Computed values

amorphous InGaZnO4 (cooled at 270 K/ps), Ga atom (neighbours O at 1.87, 1.92, 1.98, 1.99 and 2.06 Å; nearest metal In at 3.00 Å; 4.92 Å from the defect) at an O vacancy (charge +1; the missing O was bonded to 1 In, 1 Ga and 2 Zn; nearest metals Ga at 1.8 Å, In at 2.1 Å, Zn at 2.3 Å, Zn at 2.5 Å and In at 3.6 Å)
functional: r2SCAN
remark: a learned potential made the glass; this form is never the stable one in HSE06
site-projected s spin magnetisation (PAW sphere): 0.004 electrons
p-orbital spin population in the atom's PAW sphere: 0.004 electrons
atomic d spin population ρd within the PAW radius: 0.001 electrons